Computed values

SnSc₃B (space group Pm3̄m, #221)
functional: r2SCAN+rVV10
formation energy: -0.70 eV/atom

ZnCdSi₂As₄ (space group I4̄, #82)
functional: r2SCAN+rVV10
formation energy: -0.22 eV/atom

BiLa₃O₆ (space group R3̄, #148)
functional: HSE06 hybrid DFT
formation energy: -2.90 eV/atom

CdCu₂GeSe₂S₂ (space group Pmn2₁, #31)
functional: r2SCAN meta-GGA
formation energy: -0.46 eV/atom